Computed values

LaAg7Zn5 (space group Imm2)
functional: DFT (r2SCAN)
shear modulus: 25 GPa
Young's modulus: 69 GPa

Tl2CdO2 (space group P63mc)
functional: DFT (r2SCAN)
shear modulus: 16 GPa
Young's modulus: 42 GPa

RbPbBiTeO6 (space group Pmn21)
functional: DFT (r2SCAN)
shear modulus: 43 GPa
Young's modulus: 111 GPa

Nb2GeB2 (space group Pmmn)
functional: DFT (r2SCAN)
shear modulus: 173 GPa
Young's modulus: 413 GPa

Bi4RhNi (space group P21/c)
functional: r2SCAN+rVV10
shear modulus: 20 GPa
Young's modulus: 57 GPa

NiZnNa2O4 (space group P2/m)
functional: DFT (r2SCAN)
shear modulus: 70 GPa
Young's modulus: 178 GPa

Al5Mg3BiLa12Se27 (space group P1)
functional: DFT (r2SCAN)
shear modulus: 25 GPa
Young's modulus: 65 GPa

Hf9Al8B12 (space group P-3m1)
functional: DFT (r2SCAN)
shear modulus: 114 GPa
Young's modulus: 275 GPa

NiCo3Te8 (space group P2/m)
functional: DFT (r2SCAN)
shear modulus: 33 GPa
Young's modulus: 86 GPa

BiLi7Se2 (space group Immm)
functional: DFT (r2SCAN)
shear modulus: 24 GPa
Young's modulus: 56 GPa

SnThLi3As3 (space group R-3m)
functional: r2SCAN+rVV10
shear modulus: 37 GPa
Young's modulus: 88 GPa

Pb2Sc5Zr2N6 (space group P63/mmc)
functional: r2SCAN+rVV10
shear modulus: 92 GPa
Young's modulus: 222 GPa

CaTlB5O10 (space group P21/c)
functional: DFT (r2SCAN)
shear modulus: 66 GPa
Young's modulus: 169 GPa

CuRa4AsS3 (space group P63/mmc)
functional: DFT (r2SCAN)
shear modulus: 24 GPa
Young's modulus: 61 GPa

Al2Cd2Hf8N5 (space group R3m)
functional: DFT (r2SCAN)
shear modulus: 107 GPa
Young's modulus: 263 GPa

KSr2Mg2S2F5 (space group I4/mmm)
functional: r2SCAN+rVV10
shear modulus: 44 GPa
Young's modulus: 109 GPa

NaSi2N3 (space group Imm2)
functional: r2SCAN+rVV10
shear modulus: 110 GPa
Young's modulus: 278 GPa

RuMg2Ba2O2 (space group I4/mmm)
functional: r2SCAN+rVV10
shear modulus: 30 GPa
Young's modulus: 79 GPa

AgCoO2 (space group P63/mmc)
functional: r2SCAN+U+rVV10
shear modulus: 59 GPa
Young's modulus: 160 GPa

CuIn2Al2F15 (space group P-1)
functional: r2SCAN+rVV10
shear modulus: 42 GPa
Young's modulus: 96 GPa

KBaNiUO6 (space group P4/nmm)
functional: DFT (r2SCAN)
shear modulus: 63 GPa
Young's modulus: 159 GPa

Ga5GeBiAs3 (space group Cm)
functional: DFT (r2SCAN)
shear modulus: 33 GPa
Young's modulus: 85 GPa

AlCdMgAgS4 (space group I-4)
functional: r2SCAN+rVV10
shear modulus: 19 GPa
Young's modulus: 53 GPa

Pd4S (space group P-421c)
functional: DFT (r2SCAN)
shear modulus: 39 GPa
Young's modulus: 108 GPa